Computed values

r2SCAN+D3(BJ) run on ZnSiN2 [No. 187] (remark: doubtful) finished: formation energy = 0.3 eV per atom